Calculated properties

At the PBEsol+SOC level, Mg6InAl intermetallic (space group P4/mmm) shows a density of states within about 0.4 eV of the Fermi level of 0.417 states/eV per atom.

At the DFT (LDA) level, theta-Al2Cu (space group I4/mcm) shows a density of states within about 0.4 eV of the Fermi level of 0.346 states/eV per atom.

At the DFT-HSE06 level, a Mg_{Al} center (site 4 of 6) in Al3GaN3P (space group Cm) (on 1 of 18 sublattice sites) shows a density of states within about 0.4 eV of the Fermi level of 0.034 states/eV per atom.

At the BEEF-vdW level, MnCuIn2 intermetallic (space group P4/mmm) shows a density of states within about 0.4 eV of the Fermi level of 0.485 states/eV per atom, a spin polarisation near the Fermi level of -27.44 %, a largest spin moment on one atom of 3.397 μB and an energy of mixing from MnIn and CuIn in the P4/mmm structure of -22.47 meV/atom.

At the BLYP level, a neutral Ir-on-Ni antisite in IrNiSi (space group P4/nmm) (24-atom cell) shows a density of states within about 0.4 eV of the Fermi level of 0.762 states/eV per atom.

According to DFT-r2SCAN, SrMg2Ag9 intermetallic (space group C2/m) has a density of states within about 0.4 eV of the Fermi level of 0.313 states/eV per atom.

At the DFT-r2SCAN level, a C_{i}^× center in Ag9Al2Sn intermetallic (space group P4/mmm) (supercell size: 24 atoms) shows a density of states within about 0.4 eV of the Fermi level of 0.274 states/eV per atom.

At the DFT-HSE06 level, Hf4Zr3Ti intermetallic (space group Pmn2_1) shows a density of states within about 0.4 eV of the Fermi level of 0.660 states/eV per atom.

According to DFT-HSE06, a neutral Nb vacancy (site 5 of 5) in TaNb14Rh (space group P4/mmm) (32-atom cell) has a density of states within about 0.4 eV of the Fermi level of 0.895 states/eV per atom.

At the vdW-DF-cx level, SrPdIn intermetallic (space group Pnma) shows a density of states within about 0.4 eV of the Fermi level of 0.515 states/eV per atom.

According to DFT-r2SCAN, a Ti_{Hf} center (13-fold site) in Hf4RhZn intermetallic (space group P4/mmm) (on 1 of 16 sublattice sites) has a density of states within about 0.4 eV of the Fermi level of 0.609 states/eV per atom.

At the HSEsol level, SrAg6Zn6 intermetallic (space group C2/m) shows a density of states within about 0.4 eV of the Fermi level of 0.279 states/eV per atom.

At the DFT-PBEsol level, Ga5In2GeP2Sb6 (space group P1) (near configuration) shows a density of states within about 0.4 eV of the Fermi level of 0.123 states/eV per atom and an interaction energy of the pair (negative for attraction) of -0.134 eV.

According to DFT-HSE06, MoW2Ge3Si3 (space group Fmm2) has a density of states within about 0.4 eV of the Fermi level of 0.096 states/eV per atom.

According to DFT-HSE06, a Ga_{As} center (site 2 of 2) in Sc8As3Se4 (space group C2/m) (on 1 of 6 sublattice sites) has a density of states within about 0.4 eV of the Fermi level of 0.355 states/eV per atom.

According to DFT-r2SCAN, a neutral Si interstitial in Sc8Si3Te4Se (space group R-3m) (32-atom cell) has a density of states within about 0.4 eV of the Fermi level of 0.402 states/eV per atom.